Calculated properties

Task: estimate the rev-vdW-DF2 result for C atom adsorbed on the Al-terminated RuAl(100) surface.
Answer: shortest adsorbate-to-substrate C–Al bond distance 2.06 angstrom and shortest adsorbate-to-substrate C–Ru bond distance 2.40 angstrom

Q: What does rev-vdW-DF2 give for Al(C2H5)3F adsorbed on Al-terminated γ-TiAl(110)?
A: The shortest adsorbate-to-substrate C–Al bond distance is 2.54 angstrom, the shortest adsorbate-to-substrate F–Al bond distance is 1.82 angstrom, the maximum Al–C bond distance in the adsorbate is 2.04 angstrom, the r_max(C–C), adsorbate-internal bonds is 1.54 angstrom and the length of the Al–F bond in the adsorbed state is 1.89 angstrom.

Q: What does rev-vdW-DF2 give for CH2C(CH)N adsorbed on the Al-terminated θ-CuAl2(001) surface (remark: the surface itself rearranges)?
A: The shortest adsorbate-to-substrate C–Al bond distance is 2.04 angstrom, the shortest adsorbate-to-substrate N–Al bond distance is 1.89 angstrom, the length of the C–H bond in the adsorbed state is 1.10 angstrom, the r_max(C–C), adsorbate-internal bonds is 1.47 angstrom and the length of the C–N bond in the adsorbed state is 1.34 angstrom.

Task: estimate the rev-vdW-DF2 result for HCN adsorbed on Al/Ni-terminated NiAl(110).
Answer: shortest adsorbate-to-substrate C–Al bond distance 2.08 angstrom, shortest adsorbate-to-substrate C–Ni bond distance 2.14 angstrom, shortest adsorbate-to-substrate N–Al bond distance 1.83 angstrom, shortest adsorbate-to-substrate N–Ni bond distance 2.01 angstrom, length of the C–H bond in the adsorbed state 1.10 angstrom and length of the C–N bond in the adsorbed state 1.33 angstrom

Q: What does rev-vdW-DF2 give for CH2CC* on Al-terminated Al3Ti(110)?
A: The shortest adsorbate-to-substrate C–Al bond distance is 1.98 angstrom, the shortest adsorbate-to-substrate C–Ti bond distance is 2.16 angstrom, the r_max(C–C), adsorbate-internal bonds is 1.42 angstrom and the length of the C–H bond in the adsorbed state is 1.10 angstrom.

Task: estimate the rev-vdW-DF2 result for CH3 adsorbed on Al/Sc-terminated Al3Sc(111) precovered with 16.4 Al per nm² (1.16 nm² cell) (remark: the surface itself rearranges).
Answer: shortest adsorbate-to-substrate C–Al bond distance 1.97 angstrom and length of the C–H bond in the adsorbed state 1.10 angstrom

Task: estimate the rev-vdW-DF2 result for CH3CH(CH2)CH3* on Al-terminated Al3Ta(110).
Answer: shortest adsorbate-to-substrate C–Al bond distance 2.02 angstrom and C–C bond length in the adsorbate 1.53 angstrom